Simulation summary

According to MACE-MPA-0 (machine-learned potential), Co3Cu2Al2 [R3m] has a C44 of 54.46 GPa, a ν (Hill average) of 0.317, a speed of sound (longitudinal, polycrystalline) of 5.713 km/s, a polycrystalline shear wave velocity of 2.957 km/s and a Debye temperature Θ<sub>D</sub> from the average sound velocity of 424.5 K.

At the r2SCAN level, FePt<sub>5</sub>(110) surface [P4/mmm] (film thickness 7.7 Å) shows a total magnetic moment per atom of 0.73 Bohr magnetons per atom.

At the PBEsol level, TiMn<sub>2</sub>O<sub>6</sub>(10-10) surface [P-31m] (film thickness 16.5 Å) (remark: not the ground state) shows a work function Φ of 5.44 eV.

At the rVV10 level, TiMo<sub>3</sub>Se<sub>8</sub> [P-6m2] shows an average DOS within approximately ±0.4 eV of the Fermi level of 0.203 states/eV per atom.

At the r2SCANh level, the neutral point defect V<sub>K</sub> in KBaCoH<sub>6</sub> [F-43m] (36-atom supercell) (remark: doubtful: the run may have ended in a false, metastable or unconverged electronic or spin state) shows a theoretical width of the largest electronic gap close to E<sub>F</sub> of 1.393 eV, a theoretical energy gap between occupied and unoccupied states of 1.050 eV and a maximum local spin moment of 0.290 Bohr magnetons.

At the HSE12 level, AgMnSe<sub>2</sub>(11-20) surface [P-3m1] (film thickness 5.6 Å) shows a maximum local spin moment of 4.433 Bohr magnetons.

According to PBEsol, the (11-20) surface of Cs2K2CdP2 [R-3m] (14.4 Å film) has a surface energy per unit area of 0.26 J m⁻².

According to PBEsol, the (110) surface of Mg2SeTe [I-42d] (8.8 Å film) has a valence band maximum below the vacuum level of 5.98 eV.

According to optB88-vdW, MoPt3 [P63/mmc] has an average DOS within approximately ±0.4 eV of the Fermi level of 0.828 states/eV per atom.

According to mBEEF, the point defect Ca<sub>Mg</sub> (site 3 of 3) in Mg<sub>9</sub>In<sub>4</sub> [I4/m] (sublattice concentration 1/27) has an average DOS within approximately ±0.4 eV of the Fermi level of 0.388 states/eV per atom.

According to r2SCAN+D3(BJ), Cu2HfSe3 [P21/m] (remark: doubtful) has a hole conductivity effective mass (directional harmonic mean) of 0.781 m0.

At the r2SCAN level, the point defect Bi<sub>Te</sub> (site 4 of 4) in Ge<sub>7</sub>S<sub>2</sub>SeTe<sub>4</sub> [Cm] (sublattice concentration 1/12) (remark: doubtful: it relaxed to a cell whose proportions differ from the given one's by over 8%) shows a theoretical energy gap between occupied and unoccupied states of 0.000 eV.

At the r2SCAN level, the point defect Cu<sub>Ga</sub> in LaAu<sub>5</sub>Ga<sub>2</sub>Sn [P4/mmm] (sublattice concentration 1/8) shows an energy of substitution of 0.70 eV.

At the r2SCAN level, the point defect Ni<sub>Ge</sub> (site 2 of 2) in TaGe<sub>2</sub> [P6<sub>2</sub>22] (16.7% Ni substitution) shows an average DOS within approximately ±0.4 eV of the Fermi level of 0.554 states/eV per atom.

According to r2SCAN+SOC, Hf<sub>3</sub>Zr<sub>5</sub>N<sub>8</sub> [P-1] has an average DOS within approximately ±0.4 eV of the Fermi level of 0.300 states/eV per atom.

According to HISS, a (110)-cut slab of Ir<sub>4</sub>Rh<sub>4</sub>Ni (about 11 Å thick, orientation given in the ordered crystal's axes, with platinum in place of the outermost iridium) has a theoretical energy gap of 0.00 eV.

At the r2SCAN level, CsKO<sub>2</sub> [C2/c] shows a unit-cell edge length a of 7.212 Å, a unit-cell parameter b of 7.386 Å and a c-axis lattice parameter of 6.939 Å.

According to GAM, the (001) surface of ScTi3 [Pmmn] (5.2 Å film) (remark: doubtful: it includes the strain energy of another functional's geometry) has a surface energy per unit area of 2.08 J m⁻².

At the HSE06 level, Ba<sub>3</sub>Se<sub>2</sub>Po(10-10) surface [P-3m1] (film thickness 12.3 Å) shows a nearest-neighbor distance averaged over all atoms of 3.150 Å, a film thickness (nucleus to nucleus) of 10.55 Å and a shortest nearest-neighbor distance of 3.032 Å.

At the r2SCAN level, WFe<sub>5</sub>Al<sub>4</sub> [P4/mmm] shows an average DOS within approximately ±0.2 eV of the Fermi level of 0.819 states/eV per atom, a spin polarization P close to the Fermi level of -23.42 % and a maximum local spin moment of 2.325 Bohr magnetons.

According to MS1, a 2D sheet of Bi<sub>3</sub>InSb<sub>2</sub>Te<sub>9</sub> (remark: doubtful) has a valence band maximum below the vacuum level of 5.20 eV.

According to PBEsol, Sc substituting for Nb in Sr2AlNbO6 [Fm-3m] (1 in 4) (remark: doubtful: the moment doesn't fit the electron count, so bands are partly filled on this k-mesh) has a net μ<sub>spin</sub> per cell of 1.331 Bohr magnetons and a maximum local spin moment of 0.089 Bohr magnetons.

According to HSE06, Zr<sub>8</sub>C<sub>3</sub>N<sub>2</sub>(110) surface [C2/m] (film thickness 11.1 Å) has a work function Φ of 3.10 eV.

At the HSE06 level, the point defect Au<sub>Ag</sub> in Ag<sub>2</sub>SiTe<sub>3</sub> [Cm] (sublattice concentration 1/12) shows a theoretical width of the largest electronic gap close to E<sub>F</sub> of 1.185 eV and a theoretical energy gap between occupied and unoccupied states of 1.185 eV.